{"compound": "OH-terminated amorphous SiO2 (4.1 OH nm⁻²)", "system": "band of the O-H stretch of hydrogen-bonded OH bonded to Si (mixed with the C-H stretch of CH3 bonded to N; the 3rd highest in wavenumber of 3 such; one mode per cell) at the reacting site before the step O-H* + O-SiMe2(NMe2)* → (O)2SiMe2* + HNMe2 (earlier: SiMe2(NMe2)2 binds at O-H and loses NMe2 as HNMe2), 1.5 nm² cell", "method": "r2SCAN+rVV10", "remark": "such values missed their lab check in r2SCAN+rVV10; one small patch, and a learned potential made the glass", "band position (harmonic approximation) [cm⁻¹]": 3010, "harmonic frequency of the deuterated isotopologue (D replacing H) [cm⁻¹]": 2202}
{"compound": "IGZO", "space_group": "P2/m, #10", "system": "Zn_Ga–N_O, Ga and Zn ordered in rows, charge +3, C1 symmetry, local vibrational mode: the highest of 3", "method": "HSE06 at r2SCAN's lattice", "remark": "its lab check passed, but had no case like this", "harmonic wavenumber ν̃ [cm⁻¹]": 1175}
{"compound": "hydroxylated α-Al2O3(0001) surface with 15.3 bridging OH groups per nm²", "system": "band of the O-H stretch of OH bonded to two Al (one mode per cell) at the reacting site after the step O-H* + SiH3(NSi2H6) → O-SiH3* + disilazane, 1.4 nm² cell", "method": "r2SCAN+rVV10", "remark": "such values missed their lab check in r2SCAN+rVV10; the product may have lower forms", "band position (harmonic approximation) [cm⁻¹]": 3776, "0→1 transition wavenumber (Morse oscillator estimate) [cm⁻¹]": 3573, "harmonic frequency of the deuterated isotopologue (D replacing H) [cm⁻¹]": 2749}
{"compound": "gaseous PdBr2⁻", "system": "doublet, anion of: palladium dibromide", "method": "ωB97X-D3(BJ)", "harmonic vibrational frequency of mode 1 of 4 (ascending order) [cm⁻¹]": 70, "harmonic vibrational frequency of mode 2 of 4 (ascending order) [cm⁻¹]": 71, "harmonic vibrational frequency of mode 3 of 4 (ascending order) [cm⁻¹]": 174, "harmonic vibrational frequency of mode 4 of 4 (ascending order) [cm⁻¹]": 254}
{"compound": "gaseous H2CS", "system": "name: thioformaldehyde", "method": "ωB97X-D3(BJ)", "harmonic vibrational frequency of mode 1 of 6 (ascending order) [cm⁻¹]": 1013, "harmonic vibrational frequency of mode 2 of 6 (ascending order) [cm⁻¹]": 1054, "harmonic vibrational frequency of mode 3 of 6 (ascending order) [cm⁻¹]": 1140, "harmonic vibrational frequency of mode 4 of 6 (ascending order) [cm⁻¹]": 1511, "harmonic vibrational frequency of mode 5 of 6 (ascending order) [cm⁻¹]": 3104, "harmonic vibrational frequency of mode 6 of 6 (ascending order) [cm⁻¹]": 3189}
{"compound": "AlN(0001) with OH and H2O coadsorbed in a 3:1 ratio and occupying all top-layer Al sites", "system": "band of the bend of OH bonded to Al (mixed with the torsion of OH2 bonded to Al; the higher in wavenumber of 2 such; 5 modes per cell), 1.0 nm² cell", "method": "r2SCAN+rVV10", "remark": "the slab has an unscreened polarization field; noisy force constants", "intensity-weighted average harmonic wavenumber [cm⁻¹]": 925, "harmonic frequency of the deuterated isotopologue (D replacing H) [cm⁻¹]": 677}
{"compound": "Si(100)-p(2×2) (clean, buckled dimers)", "system": "band of the torsion of CH3 bonded to N (one mode per cell) at the reacting site after the step Hf(NEtMe)4 → Hf(NEtMe)3* + NEtMe*, 1.2 nm² cell", "method": "rev-vdW-DF2", "remark": "the product may have lower forms", "band position (harmonic approximation) [cm⁻¹]": 318}
{"compound": "baddeleyite (zirconia)", "system": "N_i, charge +3, C1 symmetry, local vibrational mode: the 3rd highest of 3", "method": "RPBE at r2SCAN's lattice", "remark": "its lab check passed, but had no case like this", "harmonic wavenumber ν̃ [cm⁻¹]": 851}